[r2SCAN] ZrPdPb (0001) in P6₃/mmc: specific surface energy = 0.99 J m-2